Computed values

## near-interface Zn_Al in an a-Al2O3/a-InGaZn4O7 stack, 5.2 Å deep in the a-Al2O3 layer measured from interface 1, bonded to 4 O
HISS results
remark: one site in one model; the same calculation in HSE06 missed its lab check
thermodynamic transition level ε(+1/-1) relative to the valence band maximum of amorphous InGaZn4O7: 1.43 eV